Q: What does DFT (r2SCAN) give for Al1 O6 Ru1 Sr2 in R-3m, no. 166?
A: The mean Sr Bader volume is 16.0 Å3, the mean Al Bader volume is 3.1 Å3, the mean Ru Bader volume is 9.5 Å3 and the mean O Bader volume is 12.6 Å3.

Task: estimate the r²SCAN+rVV10 shifted to the HSE06 gap result for NH4Mg(HSO4)(SO4)·2H2O in P-1, no. 2.
Answer: n(0) 1.54, optical permittivity ε_opt 2.36, refractive index n (λ = 589 nm) 1.54, birefringence in the long-wavelength limit 0.020, 589 nm birefringence 0.020 and Abbe number 90

Q: What does hybrid DFT (HSE06) give for Na2CeInTe4 in P2/m?
A: The theoretical smallest direct gap is 0.64 eV.

Task: estimate the DFT (r2SCAN) result for Al6 Co1 Ga2 in Immm, no. 71.
Answer: principal component of the electric field gradient at the cobalt site -0.75 ×10²¹ V/m², η of the EFG at Co 0.35, magnitude of e²qQ/h at the Co site 7.64 MHz, highest pure quadrupole resonance frequency of cobalt 1.62 MHz, principal component of the electric field gradient at the gallium site 0.15 ×10²¹ V/m² and η of the EFG at Ga 0.44